## BPSG with an atomic ratio B:P:Si = 3:2:14 (modeled as Si$_{28}$B$_6$P$_4$O$_{75}$), one CO molecule, at the bottleneck in one glass model, encircled by 7 Si, 1 B, 2 P and 10 O atoms, centred 2.2 Å from the closest atom of the undistorted host, tightest contact 2.55 Å from guest C to host O
r²SCAN+rVV10 results
remark: the glass is a bond-switching model
hop distance over the barrier: 4.0 Å
max. net displacement of a matrix atom in the diffusion jump: 1.5 Å
migration energy E$_m$ for that individual jump from its shallower side, computed with coarser settings: 0.12 eV
diffusion barrier of that individual hop from its more stable site, with coarser settings: 1.58 eV

## amorphous SiO2 with one OH group to six Si (modelled as Si36O75H6), one HF molecule, at one cell's bottleneck, in a ring of 9 Si and 9 O atoms, centred 2.14 Å from the nearest atom of the undisturbed glass, closest contact H to O 1.54 Å
r²SCAN+rVV10 results
remark: the glass is a bond-switching model
hop distance over the barrier: 2.9 Å
max. net displacement of a matrix atom in the diffusion jump: 1.8 Å
migration energy E$_m$ for that individual jump from its shallower side, computed with coarser settings: 0.24 eV
diffusion barrier of that individual hop from its more stable site, with coarser settings: 0.66 eV

## organosilicate glass (SiCOH) with one methyl group to each Si (modelled as Si22C22O33H66), one H2 molecule, at one cell's bottleneck, centred 1.28 Å from the nearest atom of the undisturbed glass, closest contact H to H 2.20 Å
r²SCAN+rVV10 results
remark: the glass is a bond-switching model
hop distance over the barrier: 4.5 Å
max. net displacement of a matrix atom in the diffusion jump: 2.2 Å
migration energy E$_m$ for that individual jump from its shallower side, computed with coarser settings: 0.09 eV
diffusion barrier of that individual hop from its more stable site, with coarser settings: 0.29 eV

## SiO$_2$ (amorphous, low density), one CO2 molecule, one amorphous cell, at its Si9O9 ring bottleneck, nearest atom 2.83 Å from the center in the gas-free matrix, minimum penetrant–matrix distance C–O 2.89 Å
r²SCAN+rVV10 results
remark: the glass is a bond-switching model
hop distance over the barrier: 2.7 Å
max. net displacement of a matrix atom in the diffusion jump: 0.1 Å
migration energy E$_m$ for that individual jump from its shallower side, computed with coarser settings: 0.11 eV
diffusion barrier of that individual hop from its more stable site, with coarser settings: 0.18 eV

## amorphous carbon hydrogenated to 36 at.% H (model composition C$_{96}$H$_{54}$), one CH4 molecule, one simulation cell's bottleneck, ring of 17 C atoms, centered 1.57 Å from the closest atom of the pristine glass, closest contact H···H = 1.51 Å
r²SCAN+rVV10 results
remark: the glass is a bond-switching model; a lower path may be missing
hop distance over the barrier: 5.2 Å
max. net displacement of a matrix atom in the diffusion jump: 1.1 Å
migration energy E$_m$ for that individual jump from its shallower side, computed with coarser settings: 1.76 eV
diffusion barrier of that individual hop from its more stable site, with coarser settings: 2.17 eV

## non-crystalline SiOCN with 11 atom % H (represented by Si$_{40}$O$_{40}$N$_{18}$C$_{10}$H$_{14}$), one CO2 molecule, at one cell's bottleneck, in a ring of 8 Si, 1 C, 1 N and 6 O atoms, centred 1.93 Å from the nearest atom of the undisturbed glass, closest contact O to O 2.40 Å
r²SCAN+rVV10 results
remark: the glass is a bond-switching model; for the intact gas, which may also react with the glass
hop distance over the barrier: 4.2 Å
max. net displacement of a matrix atom in the diffusion jump: 1.3 Å
migration energy E$_m$ for that individual jump from its shallower side, computed with coarser settings: 0.24 eV
diffusion barrier of that individual hop from its more stable site, with coarser settings: 2.15 eV

## amorphous Al2O3, one Ne atom, at one cell's bottleneck, in a ring of 5 Al and 5 O atoms, centred 1.81 Å from the nearest atom of the undisturbed glass, closest contact Ne to Al 2.17 Å
r²SCAN+rVV10 results
remark: a learned potential made the glass; bonds of the glass change
hop distance over the barrier: 5.1 Å
max. net displacement of a matrix atom in the diffusion jump: 1.0 Å
migration energy E$_m$ for that individual jump from its shallower side, computed with coarser settings: 1.71 eV
diffusion barrier of that individual hop from its more stable site, with coarser settings: 3.16 eV

## organosilicate glass (SiCOH) with CH2 as a quarter of its bridges (modelled as Si32C16O48H32), one CH4 molecule, at one cell's bottleneck, centred 1.63 Å from the nearest atom of the undisturbed glass, closest contact H to H 1.97 Å
r²SCAN+rVV10 results
remark: the glass is a bond-switching model; one of the path's saddles is unconfirmed, so the barrier may be too low
hop distance over the barrier: 4.6 Å
max. net displacement of a matrix atom in the diffusion jump: 0.3 Å
migration energy E$_m$ for that individual jump from its shallower side, computed with coarser settings: 0.12 eV
diffusion barrier of that individual hop from its more stable site, with coarser settings: 0.65 eV

## methylated silica glass (SiCOH) with three Si atoms for every two methyl groups (simulation cell Si$_{27}$C$_{18}$O$_{45}$H$_{54}$), one H2 molecule, diffusion bottleneck in a single cell, its center 2.01 Å from the closest atom of the guest-free glass, closest contact d(H···H) = 2.38 Å
r²SCAN+rVV10 results
remark: the glass is a bond-switching model; the top is approximate, as no saddle converged
hop distance over the barrier: 3.3 Å
max. net displacement of a matrix atom in the diffusion jump: 0.7 Å
migration energy E$_m$ for that individual jump from its shallower side, computed with coarser settings: 0.01 eV
diffusion barrier of that individual hop from its more stable site, with coarser settings: 0.06 eV

## amorphous silicon oxycarbide with 9% C and no H (modelled as Si42C10O64), one Ne atom, at one cell's bottleneck, in a ring of 14 Si, 1 C and 13 O atoms, centred 2.97 Å from the nearest atom of the undisturbed glass, closest contact Ne to O 2.97 Å
r²SCAN+rVV10 results
remark: the glass is a bond-switching model; the top is approximate, as no saddle converged
hop distance over the barrier: 2.7 Å
max. net displacement of a matrix atom in the diffusion jump: 0.0 Å
migration energy E$_m$ for that individual jump from its shallower side, computed with coarser settings: 0.02 eV
diffusion barrier of that individual hop from its more stable site, with coarser settings: 0.03 eV

## non-crystalline SiBCN with 8 atom % H (represented by Si$_{28}$B$_{24}$N$_{54}$C$_8$H$_{10}$), one CH4 molecule, at one cell's bottleneck, in a ring of 5 Si, 3 B, 2 C and 6 N atoms, centred 1.58 Å from the nearest atom of the undisturbed glass, closest contact H to B 1.81 Å
r²SCAN+rVV10 results
remark: the glass is a bond-switching model; for the intact gas, which may also react with the glass
hop distance over the barrier: 11.2 Å
max. net displacement of a matrix atom in the diffusion jump: 1.5 Å
migration energy E$_m$ for that individual jump from its shallower side, computed with coarser settings: 2.08 eV
diffusion barrier of that individual hop from its more stable site, with coarser settings: 2.12 eV

## hydrogenated amorphous silicon carbide (a-SiC:H, 42 at.% H, Si$_{40}$C$_{44}$H$_{60}$ cell), one triplet O2 molecule, at the bottleneck of one cell, in a ring of 9 Si and 9 C atoms, centered 1.55 Å from the nearest atom of the unperturbed glass, shortest contact O–H 1.79 Å
r²SCAN+rVV10 results
remark: the glass is a bond-switching model; the search can miss sites where the gas takes an electron or reacts
hop distance over the barrier: 5.7 Å
max. net displacement of a matrix atom in the diffusion jump: 1.1 Å
migration energy E$_m$ for that individual jump from its shallower side, computed with coarser settings: 1.12 eV
diffusion barrier of that individual hop from its more stable site, with coarser settings: 1.85 eV

## Si$_4$O$_5$N$_2$ (amorphous), one CO molecule, closest guest–host pair C···O at 2.39 Å, in one cell's bottleneck, bounded by a ring of 6 Si, 1 N and 5 O and centred 1.98 Å from the nearest atom of the glass without the guest
r²SCAN+rVV10 results
remark: a learned potential made the glass; for the intact gas, which may also react with the glass
hop distance over the barrier: 7.4 Å
max. net displacement of a matrix atom in the diffusion jump: 0.2 Å
migration energy E$_m$ for that individual jump from its shallower side, computed with coarser settings: 1.60 eV
diffusion barrier of that individual hop from its more stable site, with coarser settings: 1.82 eV

## fluorine-doped silicate glass (SiOF) with 7 at% F (Si$_{36}$F$_8$O$_{68}$ supercell), one NH3 molecule, one amorphous cell, at its Si8O8 ring bottleneck, nearest atom 2.28 Å from the center in the gas-free matrix, minimum penetrant–matrix distance H–O 2.07 Å
r²SCAN+rVV10 results
remark: the glass is a bond-switching model
hop distance over the barrier: 3.2 Å
max. net displacement of a matrix atom in the diffusion jump: 0.3 Å
migration energy E$_m$ for that individual jump from its shallower side, computed with coarser settings: 0.22 eV
diffusion barrier of that individual hop from its more stable site, with coarser settings: 0.53 eV

## HfO$_2$ (amorphous), one N2 molecule, one amorphous cell, at its Hf5O5 ring bottleneck, nearest atom 1.69 Å from the center in the gas-free matrix, minimum penetrant–matrix distance N–O 2.11 Å
r²SCAN+rVV10 results
remark: a learned potential made the glass; bonds of the glass change; for the intact gas, which may also react with the glass; a lower path may be missing
hop distance over the barrier: 2.1 Å
max. net displacement of a matrix atom in the diffusion jump: 1.3 Å
migration energy E$_m$ for that individual jump from its shallower side, computed with coarser settings: 0.42 eV
diffusion barrier of that individual hop from its more stable site, with coarser settings: 1.44 eV

## hydrogenated amorphous silicon carbonitride (SiCN:H) with 39% H (modelled as Si36N22C28H54), one Ne atom, at one cell's bottleneck, in a ring of 12 Si, 5 C and 7 N atoms, centred 1.75 Å from the nearest atom of the undisturbed glass, closest contact Ne to H 2.01 Å
r²SCAN+rVV10 results
remark: the glass is a bond-switching model
hop distance over the barrier: 6.4 Å
max. net displacement of a matrix atom in the diffusion jump: 0.1 Å
migration energy E$_m$ for that individual jump from its shallower side, computed with coarser settings: 0.78 eV
diffusion barrier of that individual hop from its more stable site, with coarser settings: 0.80 eV